{"formula": "NdErSe₃", "sg": "#63", "xc": "r²SCAN+rVV10 shifted to the HSE06 gap", "remark": "4f levels left out", "theoretical onset above band gap [eV]": 1.03, "onset of direct absorption at 10 per μm [eV]": 2.87, "direct absorption at 589 nm [per μm]": 0.99, "efficiency of an ideal solar cell 0.5 μm thick by direct absorption [%]": 9.9}
{"formula": "Ac₂PH₂Br", "sg": "#164", "xc": "r²SCAN shifted to the HSE06 gap", "theoretical onset above band gap [eV]": 0.40, "onset of direct absorption at 10 per μm [eV]": 2.90, "direct absorption at 589 nm [per μm]": 0.00, "efficiency of an ideal solar cell 0.5 μm thick by direct absorption [%]": 9.5}
{"formula": "CaAg(CO₃)₂", "sg": "#15", "xc": "r²SCAN shifted to the HSE06 gap", "theoretical onset above band gap [eV]": 0.00, "onset of direct absorption at 10 per μm [eV]": 1.58, "efficiency of an ideal solar cell 0.5 μm thick by direct absorption [%]": 32.1}
{"formula": "GdYCBr₂", "sg": "#156", "xc": "r²SCAN+rVV10 shifted to the HSE06 gap", "theoretical onset above band gap [eV]": 0.09, "onset of direct absorption at 10 per μm [eV]": 1.43, "direct absorption at 589 nm [per μm]": 17, "efficiency of an ideal solar cell 0.5 μm thick by direct absorption [%]": 30.6}
{"formula": "NaCuNiF₆", "sg": "#163", "xc": "r²SCAN+U shifted to the HSE06 gap", "theoretical onset above band gap [eV]": 0.00, "onset of direct absorption at 10 per μm [eV]": 2.65, "direct absorption at 589 nm [per μm]": 0.00, "efficiency of an ideal solar cell 0.5 μm thick by direct absorption [%]": 7.3}
{"formula": "Ag₂ZrTe₃", "sg": "#12", "xc": "r²SCAN+rVV10 shifted to the HSE06 gap", "theoretical onset above band gap [eV]": 0.22, "onset of direct absorption at 10 per μm [eV]": 1.50, "direct absorption at 589 nm [per μm]": 24, "efficiency of an ideal solar cell 0.5 μm thick by direct absorption [%]": 24.1}
{"formula": "La₂GeI₂", "sg": "#164", "xc": "r²SCAN+rVV10 shifted to the HSE06 gap", "theoretical onset above band gap [eV]": 0.09, "onset of direct absorption at 10 per μm [eV]": 0.83, "direct absorption at 589 nm [per μm]": 19, "efficiency of an ideal solar cell 0.5 μm thick by direct absorption [%]": 20.0}
{"formula": "Rb₃Y₂ScTe₆", "sg": "#12", "xc": "r²SCAN shifted to the HSE06 gap with spin–orbit coupling", "theoretical onset above band gap [eV]": 0.80, "onset of direct absorption at 10 per μm [eV]": 2.71, "direct absorption at 589 nm [per μm]": 0.00, "efficiency of an ideal solar cell 0.5 μm thick by direct absorption [%]": 9.2}